Computed values

Formula & Space group & Case & Functional & Remark & Harmonic average of the effective mass of holes over crystal directions [m0] \\
\hline
orthorhombic C4H6S2 & Fdd2 & - & rVV10 & doubtful & 4.704 \\
C9H5N & P-1 & at 2 GPa & DFT-LDA & - & 2.897 \\
rhombohedral Na4BaAs2 & R-3m & +1% biaxial strain in the (10-10) plane & HLE16 & - & 0.547 \\
W3CrO12 & Cm & at 5 GPa & rev-vdW-DF2 & doubtful & 1.595 \\